DFT results

| crystal | symmetry | system | theory | remark | result |
|---|---|---|---|---|---|
| Ru | P63/mmc | H migration by the interstitial mechanism, no tunneling, in the fastest direction, along [001], under 1 bar of H2, as if the solution stayed dilute and no compound formed | r2SCAN + harmonic transition-state theory | this method missed its lab check on activation energies | base-10 logarithm of the permeability in atoms per meter per second at 100 °C 7.5; base-10 logarithm of the permeability in atoms per meter per second at 400 °C 12.7; base-10 logarithm of the permeability in atoms per meter per second at 800 °C 15.1 |
| NiCl2/NiSi2(111) (Si-terminated) | - | - | detailed balance with unit sticking on optB88-vdW//rev-vdW-DF2 | the same calculation in rev-vdW-DF2 missed its lab check on binding energies | base-10 logarithm of the desorption rate constant in s⁻¹ at 200 °C -16.7; base-10 logarithm of the desorption rate constant in s⁻¹ at 300 °C -11.0; base-10 logarithm of the desorption rate constant in s⁻¹ at 400 °C -6.9 |
| CrO2Cl2 + SiH4 → CrO2(SiH3)Cl + HCl (silylation, gas phase) | - | - | ωB97X-D3(BJ) | - | ΔS‡ (298 K, 1 bar, singlet path, vs. separated reactants) -137.5 J/(mol K); zero-point vibrational energy contribution to the enthalpy of activation from separated reactants along the singlet path -2.6 kJ mol⁻¹ |
| low-density amorphous structure of InGaZnO4 at 5.53 grams per cubic centimetre | - | O atom (neighbours Ga at 1.82 Å (which has 4 O), In at 2.07 Å (4 O), In at 2.20 Å (5 O); 2.48 Å from the defect) at interstitial H (charge -1; as H on metal; nearest metals In at 2.0 Å, In at 2.0 Å, Zn at 2.4 Å, Zn at 2.9 Å and In at 3.1 Å) | r²SCAN | not checked against measurements; a learned potential made the glass; usually not the lowest form at this charge; without the cell's charged background, about 0.2 eV higher per unit of positive charge; with the core hole its sign may differ | initial-state contribution to the O 1s binding energy shift from the average over O atoms in the defect-free film -0.27 eV; initial-state chemical shift of the O 1s XPS binding energy from the same atom's defect-free value -0.42 eV |
| Hf0.5Zr0.5O2:Ti (Pca2₁, Ti on 6.25% of cation sites) | - | epitaxially strained to the (111) plane of the polar phase at -3% biaxial strain, in its own lowest-energy orientation, single Hf15Zr15Ti2O64 SQS | HSE06 on r2SCAN+rVV10 geometries | not checked against measurements | energy relative to the polar o-phase (Pca2_1) film -1.0 meV per formula unit |
| (2,4-dimethylpentadienyl)(ethylcyclopentadienyl)ruthenium adsorbed on bare Cu(111) | - | molecular adsorption, coverage 0.67 nm⁻² | r2SCAN+rVV10 | - | net atoms-in-molecules (Bader) charge on the adsorbate 0.06 e; ΔWF on adsorption -1.17 eV |
| SiH2Cl2_ads on tungsten (110) | - | - | detailed balance with unit sticking on r2SCAN+rVV10//rev-vdW-DF2 | the same calculation in rev-vdW-DF2 missed its lab check on binding energies; some starts fell apart, so it may be short-lived | base-10 logarithm of the desorption rate constant in s⁻¹ at 200 °C -16.4; base-10 logarithm of the desorption rate constant in s⁻¹ at 300 °C -10.6; base-10 logarithm of the desorption rate constant in s⁻¹ at 400 °C -6.6 |
| second transition state in the aqueous cleavage of the Si-Ge bond of Si(OSiH3)3-GeH3 (a cluster model of SiGe under its native oxide) by F⁻ | - | 3 further explicit waters, etchant at 1 mol/L, associative path; at this point: Si-Ge breaks | ωB97M-V/SMD//B3LYP-D4 | - | Wiberg bond order (WBO) of the silicon–germanium bond to the leaving group 0.33; net atomic charge of the silicon centre from intrinsic atomic orbitals 1.85 e; charge of the departing Ge atom in the intrinsic atomic orbital basis -0.25 e |
| m-hafnium oxide | - | interstitial Cu atom neighboring Si substituting for Hf, charge state +3, C1 symmetry | r²SCAN | - | shortest Si–O bond length at the defect 1.656 angstrom; total magnetic moment (spin contribution) 0 Bohr magnetons |
| C2H4 adsorbed on 4H-SiC(0001), with one H on each top Si atom | - | coverage 1.02 per nm², intact | r2SCAN+rVV10 | - | net atoms-in-molecules (Bader) charge on the adsorbate 0.00 e; adsorption-induced vacuum level shift -0.01 eV |
| isolated system of one neutral magnesium atom and one neutral platinum atom | - | lowest-lying state found, measured from the free-atom dissociation limit | scalar-relativistic LDA | not checked against measurements; lacks spin-orbit coupling, which matters here | V(r = 1.5 Å) 8.656 eV; V(r = 1.6 Å) 4.215 eV; V(r = 1.8 Å) -0.599 eV; V(r = 2 Å) -2.508 eV; V(r = 2.2 Å) -3.037 eV |
| amorphous oxide of In and Zn in the atomic ratio 5:1 | - | O atom (bonded to 4 In; 3.13 Å from the defect) at an O vacancy holding one H (charge +1; as H on metal; the missing O was bonded to 4 In and 1 Zn; nearest metals Zn at 1.9 Å, In at 2.4 Å, In at 2.6 Å, In at 2.8 Å and In at 2.8 Å) | r²SCAN | not checked against measurements; a learned potential made the glass; without the cell's charged background, about 0.2 eV higher per unit of positive charge; with the core hole its sign may differ | initial-state contribution to the O 1s binding energy shift from the average over O atoms in the defect-free film 0.57 eV; initial-state chemical shift of the O 1s XPS binding energy from the same atom's defect-free value 0.25 eV |
| a free-standing (10-10) film of 6 cation layers cut from wurtzite (P63mc) GaN | - | at +2% biaxial strain, bare | one-shot HSE06 on r2SCAN+rVV10 orbitals and geometries | not checked against measurements; the k-mesh can miss a band edge | ionisation energy (mean of both faces) 6.46 eV; χ (mean of both faces) 3.57 eV; calculated energy band gap (counting any surface states) 2.9 eV |
| amorphous In-Ga-Zn-O (In:Ga:Zn = 1:1:4) | - | Zn atom (bonded to 4 O; 3.86 Å from the defect) at interstitial H (charge -1; as a hydroxyl; nearest metals In at 2.5 Å, Zn at 2.7 Å, Zn at 2.7 Å, Zn at 2.7 Å and Zn at 2.7 Å) | LAK on r2SCAN geometries | such values missed their lab check; a learned potential made the glass; metals trap two of the electrons, and in HSE06 such forms are almost never as stable as charge +1; includes a lasting rearrangement of the glass | QCC C_Q for Zn-67 20.4 MHz |
| ZrO2 (polar orthorhombic Pca2₁) doped with Dy on 6.25% of the cation sublattice and charge-balanced by vacancies on 1.56% of O sites | - | zero stress, one Zr30Dy2O63 SQS supercell, coherent switching path through the t-phase | GGA-PBEsol | the same calculation in r2SCAN+rVV10 missed its lab check; real films switch at far lower fields | forward-switching intrinsic Ec, from the steepest gradient of the energy–polarization path 7.4 MV/cm; intrinsic switching field from the maximum slope of the energy path, backward 5.6 MV/cm |
| α-Al2O3 | R-3c | Mo on Al's site, charge +3 | HSE | - | d_Mo–O (3 nearest O) 1.80 angstrom; stretching force constant between molybdenum and each of its 3 nearest oxygen atoms 22.2 eV/Å²; Mo–O distance (4th to 6th nearest O atoms) 1.99 angstrom; radial spring constant between molybdenum and the 4th to 6th closest oxygen atoms 6.3 eV/Å² |
| O2 interstitial in amorphous In-Zn oxide with a cation ratio of In:Zn = 2:1 | - | adjacent to a void, where the charge 0 state is a triplet O2 molecule with no metal bound to either O | HSE | a learned potential made the glass; not checked against measurements, and a related check on crystals missed; one site in one model | defect correlation energy U_eff 0.94 eV |
| amorphous WO3 with 4.1 OH/nm² (model of the native oxide on W) | - | reaction MoCl5 → MoCl4* + Cl* at a full inhibitor layer of butanethiol (bound by BuSH + OH* → C4H9S* + H2O; 4.1 per nm²), lateral cell area 1.46 nm², under 10 Pa of gas | transition-state theory on optB88-vdW//r2SCAN+rVV10 | not checked against measurements; from a constrained structure, not a true saddle; one patch of a glass that a learned potential made; the product can fall back, so it assumes a further step that takes 1 s; with estimated vibrations | log10 of the net rate per site in s⁻¹ at 250 °C, ignoring competing reactions -4.4; log10 of the net rate per site in s⁻¹ at 400 °C, ignoring competing reactions -6.4; log10 of the net rate per site in s⁻¹ at 550 °C, ignoring competing reactions -7.7 |
| slab model of the orthorhombic Pbcn ZrO2 (011) surface (free-standing, 5 cation layers) | - | bare slab, Miller indices for a 5.0 × 5.6 × 5.2 Å cell | r2SCAN+rVV10 | not checked against measurements; the Pbcn crystal isn't quite a minimum; it may have no barrier to the lower form; only metastable | eff. coordination no., cation layer 1 from the surface, avg. of both faces 4.3; eff. coordination no., cation layer 2 from the surface, avg. of both faces 5.4; eff. coordination no., cation layer 3 from the surface, avg. of both faces 5.6 |
| Si32P4O74 model of phosphosilicate glass with one phosphorus atom per eight silicon atoms | - | reaction Si-O + NH3 → Si-NH2 + H-O of one molecule with one Si-O bond, at one 1.63 Å bond picked for a low transition state and for a low product, with the attacked Si bonded to 4 O, and the leaving O to 1 P and 1 Si at an angle of 155° to the bond | PBE0-D3(BJ) on r2SCAN+rVV10 geometries | the glass is a bond-switching model; a higher saddle may lie on the way | calculated Eg(Γ) at the transition state 7.39 eV |
| cubic Al3Sc (scandium trialuminide) | Pm-3m | vacancy-mediated Ir diffusion, substituting for Al, as a complex with a vacant Al site | PBEsol on r2SCAN geometries | not checked against measurements | vacancy–solute binding energy, positive for attraction -0.08 eV |
| SiO2 on the polar faces of 4H-SiC | - | Si atom (bonded to 3 C at 1.88 to 1.89 Å and 1 Si at 2.15 Å; bonded to the added Si; 5.7 Å into the 4H-SiC from the interface at the Si face (0001) of 4H-SiC) at Si on C's site (charge 0; 6.4 Å into the 4H-SiC from the interface at the Si face (0001) of 4H-SiC) in a stack | PBEsol ΔSCF on HSE06 geometries | atoms' shifts narrowly missed their lab check; one small model of the interface; the frozen core made Si's shifts 12% too large in test molecules | Si 2p chemical shift relative to the same atom in the absence of the defect -0.68 eV; Si 2p core-level shift in the initial-state approximation, with respect to the same atom in the absence of the defect -0.52 eV; final-state contribution to the Si 2p core-level shift relative to the same atom without the defect -0.16 eV |
| fcc Ir(111) roughened by a compact island of about half a monolayer of its own atoms | - | surface area per cell: 102 Å² | r²SCAN | not checked against measurements | share of surface-reflected electrons that conserve k∥ 0.29; electron band-switching probability on reflection 0.48 |
| the reaction Rh(acac)3* → Rh(acac)2* + acac* on Rh(111) | - | acac: acetylacetonate | harmonic transition-state theory on optB88-vdW//rev-vdW-DF2 | the same calculation in rev-vdW-DF2 missed its lab check on barriers; only an estimate, as no saddle converged | log10 of the forward rate constant in s⁻¹ at 200 °C 5.5; log10 of the forward rate constant in s⁻¹ at 300 °C 6.9; log10 of the forward rate constant in s⁻¹ at 400 °C 7.9; common logarithm of the rate constant of the back reaction in s⁻¹ per site, at 300 °C and unit coverages -2.8; log10 γ at 300 °C, γ = reaction probability per gas-surface collision 0.0 |
| cubic PdAl | P213 | (201) surface plane, outer planes as cut: Pd/Pd/Al/Al at depths of 0.0/0.2/0.4/0.7 Å | optB88-vdW//rev-vdW-DF2 | not checked against measurements | WF 4.3 eV |
| VSi2 | P6222 | (10-12) surface, outer planes as cut: Si/Si2/Si/Si at depths of 0.0/0.4/0.9/1.2 Å | rev-vdW-DF2 | not checked against measurements | E_surf (at mid-range chemical potentials) 2.3 J m⁻²; E_surf (Si-poor limit) 2.4 J m⁻²; E_surf (Si-rich limit) 2.2 J m⁻² |
| Si(001)-(2×1) with all other surface sites capped by Cl | - | reaction SiHCl3(g) → SiHCl2* + Cl* (dissociative adsorption) at the two atoms of one dimer (bare Si and bare Si), cell cross-section 2.36 nm² parallel to the surface | RPBE//r2SCAN+rVV10 | not checked against measurements | precursor-state adsorption energy before reaction (negative = bound) 0.23 eV; reaction energy relative to the separated reactants -0.93 eV |
| aqueous-phase transformation of the distorted octahedral complex [Ti(OH)4(H2O)2] into the trigonal bipyramidal complex [Ti(OH)4(H2O)] (both singlets) | - | liquid water as the balancing species | LC-ωPBE-D3(BJ)/SMD//B3LYP-D4 with no outer waters | not checked against measurements | standard Gibbs energy change at 25 °C -19.8 kJ mol⁻¹ |
| otherwise H-covered diamond(001)-2×1 | - | reaction H(g) + CH3* → CH2* + H2(g) (abstraction by a radical) at a surface C atom, H on an adjacent C, 1.01 nm² surface cell | transition-state theory on ωB97M-V//r2SCAN+rVV10 with a CCSD(T) cluster correction | r2SCAN+rVV10 missed its lab check on barriers | log rate (base 10, s⁻¹ per free site) with the gas at 1 Torr as the initial state, at 700 °C 3.1; log rate (base 10, s⁻¹ per free site) with the gas at 1 Torr as the initial state, at 900 °C 3.5; log rate (base 10, s⁻¹ per free site) with the gas at 1 Torr as the initial state, at 1100 °C 3.8 |
| reaction Mo(N(CH3)2)4* → Mo(N(CH3)2)3* + N(CH3)2* on Mo(110) precovered with 3.4 C2H5 per nm² | - | 1.75 nm² of surface per periodic cell | rev-vdW-DF2 | this method missed its lab check on clean surfaces' barriers | forward barrier Ea,fwd, referenced to the adsorbed reactant 0.49 eV; transition-state energy referenced to the vapour-phase reactant -1.86 eV; transition-state energy relative to that on the clean surface, both referenced to the gas phase 2.10 eV |
| surface-fluorinated bixbyite Y2O3(111) (F coverage: 3.1 atoms/nm²) | - | reaction Y* + 3 F* + 2 CH4(g) → Y vacancy + YF(CH3)2(g) + 2 HF(g) at a top Y atom (originally bonded to 3 O and 3 F), simulation cell with a 1.94 nm² cross-section parallel to the surface | r2SCAN+rVV10 | this method missed its lab check on which materials etch | energy change of the overall reaction per etched atom 14.24 eV |
| Q³ α-cristobalite SiO2(101) surface (4.9 SiOH nm⁻²) | - | band of the C-H stretch of CH bonded to two C and Hf (5 modes per cell) at the reacting site after the step O-Hf(C5H5)(NMe2)2* → O-HfH(C5H5)(NMe2)* + MeN=CH2 (earlier: HfCp(NMe2)3 binds at O-H and loses NMe2 as HNMe2), cell covering 1.6 square nanometres | r2SCAN+rVV10 | such values missed their lab check in r2SCAN+rVV10; the product may have lower forms | ω_harm (lowest mode of the band) 3205 cm⁻¹; ω_harm (highest mode of the band) 3242 cm⁻¹ |